First-principles data

MeOH adsorbed on α-quartz SiO2(0001) with 9.7 geminal silanols per nm², molecular adsorption, coverage 0.70 nm⁻² | r2SCAN+rVV10 (remark: this method missed its lab check) | binding energy to the surface (negative if bound) -0.65 eV
SiI3CH3 adsorbed on Si-terminated TaSi2(10-12) | r2SCAN+rVV10//rev-vdW-DF2 (remark: the same calculation in rev-vdW-DF2 missed its lab check) | ΔE_ads (negative for stable adsorption) -0.67 eV | formation energy with CH₄(g), SiH₄(g), HI(g) and H₂(g) as reference species -2.70 eV
trisilylamine adsorbed on hydroxylated monoclinic HfO2(-111), with 2.3 terminal OH and 2.3 bridging OH per nm², molecular adsorption, coverage 0.76 nm⁻² | r2SCAN+rVV10 (remark: not checked against measurements) | binding energy to the surface (negative if bound) -1.36 eV
AlH₂(CH₃) adsorbate on the Al/Sc-terminated Al₃Sc(111) facet | r2SCAN+rVV10//rev-vdW-DF2 (remark: the same calculation in rev-vdW-DF2 missed its lab check; some starts fell apart, so it may be short-lived) | ΔE_ads (negative for stable adsorption) -2.17 eV | energy of formation from Al(s), CH₄(g) and H₂(g) -0.43 eV
Ti(NMe2)4 adsorbed on a free monolayer of WSe2, molecular adsorption, coverage 0.66 nm⁻² | rev-vdW-DF2//r2SCAN+rVV10 (remark: not checked against measurements) | binding energy to the surface (negative if bound) -0.62 eV
RuCp2 adsorbed on bare Ge(100), with buckled dimers (p(2×2)), molecular adsorption, coverage 0.78 nm⁻² | r2SCAN+rVV10 (remark: this method missed its lab check; partly dissociated, with a bond stretched by over 18%) | binding energy to the surface (negative if bound) -1.31 eV
GeH4 adsorbed on bare β-Ga2O3(010), coverage 0.73 per nm², intact | HSE06-D3//r2SCAN+rVV10 (remark: not checked against measurements; the surface is metastable, as it has a lower form; at best metastable, as a reacted form is lower in r2SCAN+rVV10) | binding energy to the surface (negative if bound) -0.72 eV
C₂H₆/Al₃Ta(110) (Al-terminated) | optB88-vdW//rev-vdW-DF2 (remark: the same calculation in rev-vdW-DF2 missed its lab check) | ΔE_ads (negative for stable adsorption) -0.26 eV | energy of formation from CH₄(g) and H₂(g) 0.45 eV
SiCl₄ adsorbed on the clean, buckled-dimer Si(100)-p(2×2) surface, molecular adsorption, coverage 0.85 nm⁻² | RPBE-D3//r2SCAN+rVV10 (remark: the same calculation in r2SCAN+rVV10 missed its lab check; at best metastable, as a reacted form is lower in r2SCAN+rVV10) | binding energy to the surface (negative if bound) -0.39 eV
IrF₅ adsorbate on the Al/Ir-terminated IrAl(110) facet | rev-vdW-DF2 (remark: this method missed its lab check; some starts fell apart, so it may be short-lived) | ΔE_ads (negative for stable adsorption) -5.98 eV | energy of formation from Ir(s), HF(g) and H₂(g) 0.34 eV
TiCl4 adsorbed on bare Ru(0001), coverage 0.99 per nm², intact | rev-vdW-DF2 (remark: the same calculation in r2SCAN+rVV10 missed its lab check) | binding energy to the surface (negative if bound) -3.04 eV
atomic F adsorbed on TiN(111), with a full layer of NH in the places of the next N, 1.08 adsorbates per nm² | RPBE (remark: not checked against measurements; an idealized termination; a bond of the surface opens) | binding energy to the surface (negative if bound) -4.34 eV | Ead referenced to 0.5 F₂ -3.35 eV
CF₂O on Co(0001) | r2SCAN+rVV10//rev-vdW-DF2 (remark: the same calculation in rev-vdW-DF2 missed its lab check) | ΔE_ads (negative for stable adsorption) -0.60 eV | formation energy with H₂O(g), CH₄(g), HF(g) and H₂(g) as reference species 2.40 eV
H₂S on 4H-SiC(0001) terminated by one OH group per surface Si atom, molecular adsorption, coverage 1.02 nm⁻² | rev-vdW-DF2//r2SCAN+rVV10 (remark: not checked against measurements; an idealized termination) | binding energy to the surface (negative if bound) -0.20 eV
Al(C2H5)2(dmap) adsorbed on Al-terminated θ-CuAl2(001), dmap: 1-dimethylamino-2-propoxide | RPBE//rev-vdW-DF2 (remark: the same calculation in rev-vdW-DF2 missed its lab check) | ΔE_ads (negative for stable adsorption) -0.14 eV | ΔEf (vs. Al(s), CH₄(g), H₂O(g), NH₃(g), H₂(g)) 7.64 eV
HCl/a-Al₂O₃ with 7.2 surface OH groups per nm², molecular adsorption, coverage 0.90 nm⁻² | RPA@PBEsol//r2SCAN+rVV10 (remark: not checked against measurements; one small patch, and a learned potential made the glass; the surface is metastable, as it has a lower form; at best metastable, as a reacted form is lower in r2SCAN+rVV10) | binding energy to the surface (negative if bound) -0.33 eV
Ti(CH3CH(CH3)O)4 adsorbed on Al-terminated Al3Ti(110) precovered with 5.9 CH3 per nm², 1.87 nm² cell | r2SCAN+rVV10//rev-vdW-DF2 (remark: the same calculation in rev-vdW-DF2 missed its lab check on clean surfaces; an adsorbed state may be short-lived) | ΔE_ads (negative for stable adsorption) -0.80 eV
nitrogen adatom on the clean Cu₂O (111) surface, 0.81 adsorbates per nm² | RPBE-D3//r2SCAN+rVV10 (remark: not checked against measurements; distant slab atoms move, so it may depend on the cell's size; the surface is metastable, as it has a lower form) | binding energy to the surface (negative if bound) -2.59 eV | Ead referenced to 0.5 N₂ 2.47 eV
adsorbed XeF₂ on the Si₀.₅Ge₀.₅(100)-2×1 surface with singly H-terminated dimers (one H per dimer atom), molecular adsorption, coverage 0.82 nm⁻² | HSE06-D3//r2SCAN+rVV10 (remark: not checked against measurements; one random arrangement of the alloy; at best metastable, as a reacted form is lower in r2SCAN+rVV10) | binding energy to the surface (negative if bound) -0.34 eV
nitrogen adatom on the clean GaN (101̄0) surface, 1.01 adsorbates per nm² | HSE06-D3//r2SCAN+rVV10 (remark: not checked against measurements; at best metastable, as a reacted form is lower in r2SCAN+rVV10; a bond of the surface opens) | binding energy to the surface (negative if bound) -2.25 eV | Ead referenced to 0.5 N₂ 2.65 eV
CH₃CH(OH)CH₂NCH₂ adsorbed on Ni-terminated δ-Ni₂Si(100) (axes b < a < c) | RPBE//rev-vdW-DF2 (remark: the same calculation in rev-vdW-DF2 missed its lab check) | ΔE_ads (negative for stable adsorption) -0.75 eV | formation energy with CH₄(g), NH₃(g), H₂O(g) and H₂(g) as reference species 5.00 eV
SiMe3(OEt) adsorbed on bare Mo(110), molecular adsorption, coverage 0.89 nm⁻² | r2SCAN+rVV10 (remark: this method missed its lab check) | binding energy to the surface (negative if bound) -1.13 eV
HN(CH₃)₂ adsorbate on Al-terminated γ-TiAl (110) | rev-vdW-DF2 (remark: this method missed its lab check) | ΔE_ads (negative for stable adsorption) -1.15 eV | E_form (ref. CH₄(g), NH₃(g), H₂(g)) 0.74 eV
ScI₃ adsorbate on a Sc/Si-terminated ScSi(010) slab (bulk axes c < a < b) | optB88-vdW//rev-vdW-DF2 (remark: the same calculation in rev-vdW-DF2 missed its lab check) | ΔE_ads (negative for stable adsorption) -4.34 eV | energy of formation from Sc(s), HI(g) and H₂(g) -8.55 eV
clean c-TaN(100) substrate, distorted, after TiI₄ adsorption, molecular adsorption, coverage 0.65 nm⁻² | rev-vdW-DF2 (remark: the same calculation in r2SCAN+rVV10 missed its lab check; distant slab atoms move, so it may depend on the cell's size; the thin slab distorts; the surface is metastable, as it has a lower form) | binding energy to the surface (negative if bound) -4.80 eV
SiCl4 adsorbed on hydroxylated MgO(111), with 13.1 bridging OH per nm², coverage 1.09 per nm², intact | RPBE-D3//r2SCAN+rVV10 (remark: not checked against measurements; a bond of the surface opens) | binding energy to the surface (negative if bound) -0.80 eV
dicobalt hexacarbonyl tert-butylacetylene adsorbed on AlN(0001), with NH2 on three in four of the top Al atoms and NH3 on the rest, molecular adsorption, coverage 1.00 nm⁻² | ωB97M-V//r2SCAN+rVV10 (remark: not checked against measurements; the slab has an unscreened polarization field) | binding energy to the surface (negative if bound) -1.00 eV
atomic S adsorbed on bare CoSi2(111), ending in a Si-Co-Si trilayer, 0.91 adsorbates per nm² | rev-vdW-DF2 (remark: not checked against measurements; a bond of the surface opens) | binding energy to the surface (negative if bound) -4.69 eV
HfI₄ adsorbed on the β-Si₃N₄(0001) surface bearing 6.0 F and 6.0 NH groups per nm², molecular adsorption, coverage 0.67 nm⁻² | rev-vdW-DF2//r2SCAN+rVV10 (remark: not checked against measurements) | binding energy to the surface (negative if bound) -0.47 eV
TiI₄ adsorbate on a substrate-free MoS₂ monolayer, molecular adsorption, coverage 0.72 nm⁻² | r2SCAN+rVV10 (remark: not checked against measurements) | binding energy to the surface (negative if bound) -0.56 eV
H2 adsorbed on hydroxylated wurtzite ZnO(0001), with 5.6 bridging OH per nm², coverage 0.92 per nm², intact | RPBE-D3//r2SCAN+rVV10 (remark: not checked against measurements; the slab has an unscreened polarization field) | binding energy to the surface (negative if bound) -0.14 eV
aniline adsorbed on hydroxylated anatase TiO2(001), with 4.7 terminal OH per nm², molecular adsorption, coverage 0.78 nm⁻² | r2SCAN+rVV10 (remark: not checked against measurements; the real surface's reconstruction is left out) | binding energy to the surface (negative if bound) -1.07 eV